Computed values

formula & space group & case & method & CBM depth below vacuum [eV] \\
\hline
InAl$_{2}$P$_{2}$Sb(100) surface & #119 & d$_{slab}$ = 4.1 Å & DFT-r2SCAN & 3.36 \\
SrPtH$_{4}$(001) surface & #71 & d$_{slab}$ = 14.0 Å & vdW-DF3-opt1 & 4.36 \\
InAlPAs(100) surface & #25 & d$_{slab}$ = 10.2 Å & DFT-HSE06 & 4.08 \\
LaBiO$_{2}$Se(110) surface & #11 & d$_{slab}$ = 10.3 Å & LAK & 2.84 \\